[r²SCAN] La2O2Te [P63/mmc]: mean phonon frequency (La) = 130 cm-1, mean phonon frequency (O) = 320 cm-1, mean phonon frequency (Te) = 105 cm-1
[r2SCAN and PBEsol+U] MnBiS2Br [#12]: static permittivity = 30
[r²SCAN] UPbBa2O6 [#225] (remark: has imaginary modes): electronic permittivity = 5.31, refractive index = 2.30, birefringence = 0.000, reflectance below the gap = 0.156, electronic polarisability = 25.3 Å³ per formula unit, highest polar longitudinal frequency = 647 cm-1
[r2SCAN+U+rVV10] W2Cs3Cl9 [#194]: mean phonon frequency (Cs) = 57 cm-1, mean phonon frequency (W) = 124 cm-1, mean phonon frequency (Cl) = 178 cm-1